First-principles data

Al2NiHo (Cmcm) by r²SCAN -> average net Bader charge per Ho atom 1.46 e, average net Bader charge per Ni atom -3.13 e, average net Bader charge per Al atom 0.83 e
D023-Ga3Zr (I4/mmm) by r²SCAN -> average net Bader charge per Zr atom 1.27 e, average net Bader charge per Ga atom -0.42 e
Pt9RhZr2 (P4/mmm) by r²SCAN -> average net Bader charge per Zr atom 1.95 e, average net Bader charge per Rh atom 0.27 e, average net Bader charge per Pt atom -0.46 e
FeWB (P-62m) by r²SCAN -> average net Bader charge per W atom 0.88 e, average net Bader charge per Fe atom 0.12 e, average net Bader charge per B atom -1.00 e